Computed values

1. OsF6 as a crystalline solid, molecular crystal, space group Pnma, 4 formula units per primitive cell: rev-vdW-DF2 (remark: the crystal's electronic state is unsure) density 5.052 g/cm³, shortest lattice constant 4.976 Å, middle lattice constant 8.580 Å, longest lattice constant 9.369 Å
2. W (tungsten) in Im-3m, cubic, Ir randomly substituted for W, 3.0 per 100 lattice sites: PBEsol density 19.7 g/cm³, volume change from the perfect crystal with as many sites (uncertain by 0.5 points or more) -0.3 %
3. Rh (rhodium metal) in Fm-3m, cubic, S randomly substituted for Rh, 2.9 per 100 lattice sites: PBEsol (remark: not fully relaxed) density 12.4 g/cm³, volume change from the perfect crystal with as many sites (uncertain by 0.5 points or more) 0.4 %